Computed values

compound & space group & method & remark & result \\
\hline
Hg3As2I2 & P-1 & rVV10 & doubtful: it relaxed to a cell whose proportions differ from the given one's by over 8% & cell volume per atom 33 Å^3/atom \\
BaV$_{2}$As$_{2}$O$_{11}$ & R$\bar{3}$m, No. 166 & PBEsol & - & bulk modulus B$_{0}$ 84 GPa \\
Ca$_{2}$SrBr$_{6}$ & P$\bar{6}$2m, No. 189 & AM05 & - & computed E$_{g}$^dir 3.819 eV \\
Pb$_{3}$Zn$_{2}$S$_{5}$ & R3m, No. 160 & HISS+SOC & - & computed bandgap 1.4 eV \\